Compound; Space group; System; Functional; Result
hafnium(IV) sulfide; R-3m; freestanding sheet, 3L; HSE06+D3; conduction band minimum below the vacuum level 5.04 eV
AgZn2AlS4; I-42m; cadmium at the zinc position (Cd_Zn), 1/8 substitution; HSE06; "computed maximum gap around the Fermi energy 2.991 eV; computed occupied-unoccupied gap 2.991 eV"